Crystal & Symmetry & System & Method & Remark & Calculated smallest direct gap [eV] \\
\hline
ordered In$_{0.5}$Ga$_{0.5}$P$_{0.625}$As$_{0.375}$ & Cm & - & PBE+D4 & - & 0.213 \\
ordered Mg$_{0.25}$Cd$_{0.25}$Zn$_{0.5}$Te & Cm & (001) biaxial strain, ε$_∥$ = +1.5%, ε$_⊥$ = 0 & PBEsol & - & 1.133 \\
ordered Sn$_{0.5}$Ge$_{0.5}$N & Ima2 & - & PBEsol & - & 1.458 \\
TiSnSSe$_3$ & P3m1 & - & PBE+D3(BJ) & doubtful: the gap is so narrow that the bands may be crossed or inverted & 0.261 \\